Calculated properties

Task: estimate the DFT (PBEsol) result for HoNi₄Au (space group F4̄3m).
Answer: maximum local spin moment 3.785 μB

Task: estimate the MACE-MPA-0 (machine-learned potential) result for Np₂NSb (space group R3̄m).
Answer: enthalpy of formation -0.6 eV per atom

Q: What does DFT (LDA) give for LaCuZnGa₂ (space group I4̄m2)?
A: The computed bandgap energy is 0.0 eV.

Q: What does DFT (PBEsol) give for a (101̄0)-oriented La₃CoAl₃Si₂ surface (space group P6̄2m) (6.1 Å slab)?
A: The electronic density of states near the Fermi level (within about 0.2 eV) is 0.951 states/eV per atom.

Q: What does DFT (PBEsol) give for BeZnTe2 (space group Pmc21)?
A: The cell parameter a is 4.107 Å, the b-axis length is 7.143 Å, the lattice constant c is 6.786 Å, the crystal density is 5.499 g/cm³, the mean nearest-neighbour (NN) spacing is 2.480 Å and the average bond length from Te to its 4 closest atoms is 2.531 Å.

Task: estimate the DFT (r2SCAN) result for Pt₂Cu₃ (space group C2/m).
Answer: electronic density of states near the Fermi level (within about 0.4 eV) 0.564 states/eV per atom

Task: estimate the DFT (r2SCAN) result for Mg₃ScZn₈ (space group P3m1).
Answer: electronic density of states near the Fermi level (within about 0.4 eV) 0.326 states/eV per atom

Q: What does PET-OMat-S (machine-learned potential) give for Sc₈Ag₄LiMg₂Cu (space group Imm2)?
A: The bulk modulus B0 is 64 GPa.

Task: estimate the DD-r2SCANH result for a neutral Al vacancy in Ga2AlP3 (space group Cc) (48-atom cell) (remark: doubtful).
Answer: total spin moment per cell 3 μB

Q: What does DFT (r2SCAN) give for NbCo₃ (space group P3m1) (remark: not the ground state)?
A: The electronic density of states near the Fermi level (within about 0.4 eV) is 1.134 states/eV per atom, the spin polarisation in the vicinity of the Fermi level is -32.11 % and the maximum local spin moment is 1.798 μB.

Task: estimate the r2SCAN+rVV10 result for Pt substituting for Ge in hexagonal GeSb4Te7 (space group P-3m1) (1 in 4).
Answer: computed energy gap between occupied and unoccupied states 0.000 eV

Task: estimate the DFT (r2SCAN) result for a Cu atom occupying a Pt lattice site (site 1 of 4) in RuPt₉Pd₂ (space group P4/mmm) (1/18 substitution).
Answer: electronic density of states near the Fermi level (within about 0.4 eV) 1.296 states/eV per atom

Q: What does DFT (r2SCAN) give for Ba2In3GaO8 (space group R-3m) (remark: doubtful)?
A: The hole conductivity effective mass (directional harmonic mean) is 2.521 mₑ.

Q: What does BEEF-vdW give for As substituting for S (site 1 of 3) in La3MnGaS7 (space group P63) (1 in 14) (remark: not the ground state)?
A: The total spin moment per cell is 9 μB and the maximum local spin moment is 4.084 μB.

Task: estimate the SG4 result for neutral antisite Zr on the Ru sublattice (site 1 of 3) in Zr₄Ru₅Ga (space group P4/mmm) (40 atoms/cell).
Answer: electronic density of states near the Fermi level (within about 0.4 eV) 0.486 states/eV per atom

Q: What does hybrid DFT (HSE06) give for ordered In₀.₆₂₅Ga₀.₃₇₅ (space group Fmmm)?
A: The computed bandgap energy is 0.0 eV.

Task: estimate the hybrid DFT (HSE06) result for a (010)-oriented Y₄CuIn surface (space group P2₁/m) (10.4 Å slab).
Answer: electronic density of states near the Fermi level (within about 0.2 eV) 0.760 states/eV per atom

Q: What does BEEF-vdW give for a (112̄0)-oriented Zr₃O surface (space group P6₃22) (14.0 Å slab)?
A: The electronic density of states near the Fermi level (within about 0.2 eV) is 0.847 states/eV per atom.

Task: estimate the HISS result for a (101̄1) slab of tungsten dinitride (WN₂) (space group P6₄22) (11.9 Å slab).
Answer: CBM depth below vacuum 4.6 eV

Q: What does HSEsol give for a neutral vacant Mo site (site 4 of 4) in Mo₄SSe₅Te₂ (space group P3m1) (36 atoms/cell)?
A: The computed energy gap between occupied and unoccupied states is 0.000 eV.

Q: What does DFT (PBEsol) give for a (010)-oriented Ca₂AlGeAs surface (space group P2₁/m) (16.9 Å slab)?
A: The CBM depth below vacuum is 3.2 eV.

Q: What does hybrid DFT (HSE06) give for an Ag atom occupying a Pb lattice site in Ca₅Pb₃ (space group P6₃/mcm) (1/12 substitution)?
A: The electronic density of states near the Fermi level (within about 0.4 eV) is 0.370 states/eV per atom.

Q: What does DFT (PBEsol) give for a Zr atom occupying an Y lattice site in YCo₂Ga₂ (space group Cmme) (1/6 substitution)?
A: The electronic density of states near the Fermi level (within about 0.4 eV) is 0.754 states/eV per atom.

Task: estimate the hybrid DFT (HSE06) result for a (001)-oriented WMoIrAg surface (space group Pmma) (9.8 Å slab).
Answer: computed bandgap energy 0.0 eV

In experiments on bulk Rb (Im-3m), the band gap is 0 eV (a metal, no gap).
Q: What does HISS give for the (001) surface of Rb (space group I4/mmm) (5.3 Å film)?
A: The computed bandgap energy is 0.0 eV.

Task: estimate the r2SCAN+rVV10 result for a Ga atom occupying a Pt lattice site in Sr₂PtPd₃ (space group R3̄m) (1/4 substitution).
Answer: electronic density of states near the Fermi level (within about 0.4 eV) 0.422 states/eV per atom

Q: What does DFT (r2SCAN) give for a (100)-oriented Cu₈P surface (space group I4/mmm) (15.1 Å slab)?
A: The surface energy is 1.6 J m⁻².

Q: What does DFT (r2SCAN) give for Ir₂Rh₂Zn₂AlIn (space group P4̄2m)?
A: The enthalpy of formation is -0.5 eV per atom.

Task: estimate the hybrid DFT (HSE06) result for a neutral vacant As site in Y₈As₃Te₄Se (space group R3̄m) (32 atoms/cell).
Answer: electronic density of states near the Fermi level (within about 0.4 eV) 0.367 states/eV per atom

Task: estimate the DFT (r2SCAN) result for the (110) surface of V8Al (space group I4/mmm) (6.3 Å film).
Answer: surface energy 3.0 J m⁻²

Task: estimate the hybrid DFT (HSE06) result for a Ge atom occupying a Si lattice site (site 5 of 5) in TaW₄Si₁₀ (space group I4/mmm) (10% Ge substitution).
Answer: electronic density of states near the Fermi level (within about 0.4 eV) 0.131 states/eV per atom

Q: What does DFT (r2SCAN) give for In substituting for Ca (8-fold site) in Ca4IrO6 (space group R-3c) (1 in 16)?
A: The energy of substitution is 3.8 eV.